Computed values

Within DFT (r2SCAN), the (100) surface of EuCuOSe [P4/nmm] (5.9 Å film) is found to have a magnetic moment per atom of 1.6 μB/atom.
Within DFT (r2SCAN), the (110) surface of Cr4SnS8 [F-43m] (10.6 Å film) is found to have a magnetic moment per atom of 0.8 μB/atom.
The (001) surface of K2OsBr6 [C2/m] (11.9 Å film) was studied in hybrid DFT (HSE06), where its magnetic moment per atom equals 0.2 μB/atom.
Within HSE03, the (11-20) surface of NiGeO3 [R-3] (4.9 Å film) is found to have a magnetic moment per atom of 0.4 μB/atom.
The (10-10) surface of Fe3As [P63/mmc] (4.3 Å film) was studied in DFT (LDA), where its magnetic moment per atom equals 1.6 μB/atom.
A (0 1 0)-oriented surface of MgVO₃ [Cmcm, No. 63] (d_slab = 5.1 Å) was studied in DFT (r2SCAN), where its magnetic moment per atom equals 0.2 μB/atom.
A (1 1 0)-oriented surface of VCr₂Mn [F4̄3m, No. 216] (d_slab = 6.0 Å) was studied in r²SCAN+rVV10 (remark: doubtful: the run may have ended in a false, metastable or unconverged electronic or spin state), where its magnetic moment per atom equals 1.5 μB/atom.
A film with its surfaces parallel to the (100) planes of RhNi₃ (thickness ≈ 8 Å, indexed as {0001} in the underlying hexagonal cell, Co substituted for the outermost Ni) was studied in hybrid DFT (HSE06), where its magnetic moment per atom equals 1.4 μB/atom.
Within hybrid DFT (HSE06), Cu₃CoSe₄ [P4̄3m, No. 215] is found to have a magnetic moment per atom of 0.2 μB/atom.
The (10-10) surface of PdRuF6 [R-3] (5.8 Å film) was studied in DFT (r2SCAN), where its magnetic moment per atom equals 0.2 μB/atom.
A (101̄0)-oriented surface of CoPt₅ [P6̄2m, No. 189] (d_slab = 4.1 Å) was studied in hybrid DFT (HSE06), where its magnetic moment per atom equals 0.9 μB/atom.
A sheet of 2H-VSe2 [P63/mmc] (1 layer) was studied in HSE03, where its magnetic moment per atom equals 0.3 μB/atom.
Fe5Co [P-1] was studied in hybrid DFT (HSE06), where its magnetic moment per atom equals 2.7 μB/atom.
Within HSE12, a (112̄0)-oriented surface of AcCuF₆ [R3̄m, No. 166] (d_slab = 10.7 Å) is found to have a magnetic moment per atom of 0.2 μB/atom.
The (001) surface of TiFeP [Pnma] (13.4 Å film) was studied in optB88-vdW, where its magnetic moment per atom equals 0.2 μB/atom.
Within DFT (LDA), the (110) surface of NpSb2 [Cmce] (8.6 Å film) is found to have a magnetic moment per atom of 1.3 μB/atom.
A (1 0 0)-oriented surface of FeTi₂Si₂ [P4/mbm, No. 127] (d_slab = 6.0 Å) was studied in BEEF-vdW, where its magnetic moment per atom equals 0.2 μB/atom.
Within DFT-PBEsol, EuIr₂Si₂ [I4/mmm, No. 139] is found to have a magnetic moment per atom of 1.3 μB/atom.
Within DFT-PBEsol, a (0 1 0)-oriented surface of Pd₃Ni₂ [C2/c, No. 15] (d_slab = 13.1 Å) is found to have a magnetic moment per atom of 0.5 μB/atom.
The (0001) surface of Ni3Fe [P63/mmc] (4.0 Å film) was studied in SCAN+rVV10 (remark: doubtful), where its magnetic moment per atom equals 1.4 μB/atom.
Within optB88-vdW, Hf2VPtSe6Te2 [Pm] is found to have a magnetic moment per atom of 0.1 μB/atom.
Within hybrid DFT (HSE06), a film with its surfaces parallel to the (101̄0) planes of Sc₂FeCo₃ (~8 Å thick, indexed on the ordered crystal's axes, outermost Sc replaced by Zr) is found to have a magnetic moment per atom of 1.0 μB/atom.
CrCo4Rh4 [Cm] was studied in DFT (r2SCAN) (remark: doubtful: the cells may be in different spin or electronic states, so their differences needn't come from the stated change), where its magnetic moment per atom equals 1.3 μB/atom.
Fe₂Pd₅ [C2/c, No. 15] was studied in DFT-PBEsol, where its magnetic moment per atom equals 1.1 μB/atom.